{"compound": "In2Ga4P3Sb3", "space_group": "Pmm2", "system": "Zn substituting for Ga (next to 4 Sb), 1 in 8", "method": "r²SCAN", "DOS within ~0.4 eV of EF [states/eV per atom]": 0.106}
{"compound": "ordered MgS0.2Se0.6Te0.2", "space_group": "Imm2", "system": "(1 0 0) surface plane, t_film = 4.3 Å", "method": "AM05", "remark": "doubtful: it includes the strain energy of another functional's geometry", "surface formation energy [J m-2]": 0.4}
{"compound": "MoTiPdS6", "space_group": "Cm", "system": "selenium incorporated on the sulfur sublattice (Se_S) (site 4 of 6), site fraction 1/18", "method": "r²SCAN+D3(BJ)+SOC", "DOS within ~0.4 eV of EF [states/eV per atom]": 0.209}
{"compound": "cubic barium metastannate", "measured": "bulk modulus = 146 GPa (cubic, ceramic)", "method": "optB88-vdW", "remark": "doubtful", "K0 [GPa]": 144}
{"compound": "ordered Sc0.25In0.25Al0.5N", "space_group": "I-4", "system": "germanium incorporated on the indium sublattice (Ge_In), site fraction 1/4", "method": "LDA", "theoretical largest spacing between adjacent energy levels near the Fermi level [eV]": 2.427, "theoretical E_LUMO − E_HOMO [eV]": 0.000}
{"compound": "WO2", "space_group": "P63/mmc", "system": "sheet, 2 layers", "method": "rev-vdW-DF2", "VBM depth below vacuum [eV]": 6.5}
{"compound": "tantalum diphosphide", "space_group": "C2/m", "system": "(1 0 0) surface plane, t_film = 15.4 Å", "method": "GGA-PBEsol", "average nearest-neighbor distance ⟨dNN⟩ [Å]": 2.419, "height difference between the highest and lowest nuclei in the film [Å]": 13.79, "shortest nearest-neighbor distance [Å]": 2.203}
{"compound": "alpha-Si3N4", "space_group": "P31c", "system": "Ge substituting for N (site 2 of 4), 1 in 16", "method": "GGA-PBE", "remark": "doubtful: it includes the strain energy of another functional's geometry", "energy of substitution [eV]": 6.7}
{"compound": "ordered W0.5Mo0.5S2", "space_group": "Pmmn", "system": "2D sheet, 1 ML", "method": "MACE-MPA-0+D3(BJ) (machine-learned potential)", "enthalpy of formation [eV/atom]": -0.9}
{"compound": "GaAlSb2", "space_group": "R3m", "system": "Ge substituting for Ga, 1 in 7", "method": "GGA-PBE", "theoretical E_LUMO − E_HOMO [eV]": 0.000}
{"compound": "half-Heusler PdScSb", "space_group": "F-43m", "system": "(1 1 0) surface plane, t_film = 6.7 Å", "method": "GGA-PBEsol", "surface formation energy [J m-2]": 1.4}
{"compound": "Na2PtH4", "space_group": "I4/mmm", "method": "GGA-PBEsol", "electron effective mass m* [m_e]": 0.55}
{"compound": "elemental iron", "space_group": "Fm-3m", "measured": "Fe (Im-3m): Young's modulus = 197 GPa (298 K); Fe (α, bcc, Im-3m): shear modulus = 84 GPa", "method": "LDA", "remark": "doubtful", "DOS within ~0.4 eV of EF [states/eV per atom]": 1.588, "G_VRH [GPa]": 199.7, "aggregate Young's modulus Y (VRH) [GPa]": 502.0, "elastic stiffness constant C11 [GPa]": 508.3, "elastic stiffness constant C12 [GPa]": 261.8, "elastic stiffness constant C44 [GPa]": 276.0}
{"compound": "NiPtGe2", "space_group": "Pmn2_1", "system": "(1 0 0) surface plane, t_film = 7.2 Å", "method": "WC", "remark": "doubtful: it includes the strain energy of another functional's geometry", "surface formation energy [J m-2]": 1.5}
{"compound": "C15 Co2Ti", "space_group": "Fd-3m", "system": "neutral cobalt-on-titanium antisite (Co_Ti), 24-atom supercell, Ti-rich conditions", "method": "r²SCAN", "remark": "doubtful: the cells may be in different spin or electronic states, so their differences needn't come from the stated change", "formation energy [eV]": -1.1}
{"compound": "zinc-blende silver monobromide", "measured": "AgBr (rock salt, Fm-3m): bulk modulus = 40.6 GPa (298 K, adiabatic, ultrasonic pulse)", "method": "GFN1-xTB (tight binding)", "K0 [GPa]": 38}
{"compound": "ordered Sn0.5Si0.5O2", "space_group": "Pc", "system": "(0 1 0) surface plane, t_film = 16.0 Å", "method": "GGA-PBEsol", "CBM depth below vacuum [eV]": 5.6}
{"compound": "LiPSe2", "space_group": "Cc", "method": "PET-MAD-S 1.6 (machine-learned potential)", "K0 [GPa]": 21}
{"compound": "ordered TaW0.5Mo0.5S4", "space_group": "Pmm2", "system": "chlorine incorporated on the sulfur sublattice (Cl_S) (next to 1 Mo and 2 Ta), Cl doping level: 6.25%", "method": "PBE+D3(BJ)", "DOS within ~0.4 eV of EF [states/eV per atom]": 0.336}
{"compound": "Sn3GeS4Se4", "space_group": "P-3m1", "system": "neutral Ge interstitial, 36-atom cell, from the pure elements", "method": "rev-vdW-DF2", "formation energy [eV]": 0.4}
{"compound": "AlCuTi2", "space_group": "Pmmm", "system": "neutral aluminum-on-copper antisite (Al_Cu), 32-atom supercell, referenced to the pure elements", "method": "LDA", "remark": "doubtful: it includes the strain energy of another functional's geometry", "formation energy [eV]": -0.8}
{"compound": "AlIn2BP4", "space_group": "Cm", "method": "GGA-PBEsol", "G_VRH [GPa]": 41.49, "aggregate Young's modulus Y (VRH) [GPa]": 106.6, "Hill-averaged Poisson ratio": 0.284, "empirically estimated Vickers hardness [GPa]": 6.265, "polycrystalline longitudinal elastic wave velocity vl [km/s]": 5.841, "transverse sound velocity vt of the polycrystalline aggregate [km/s]": 3.208}
{"compound": "ordered Al0.25Ga0.75As0.25P0.75", "space_group": "R3m", "method": "GGA-PBEsol", "remark": "doubtful", "low-frequency dielectric constant": 13}
{"compound": "IrRu", "space_group": "P4/mmm", "system": "(1 1 0) surface plane, t_film = 5.7 Å", "method": "GGA-PBE", "electron work function [eV]": 5.2}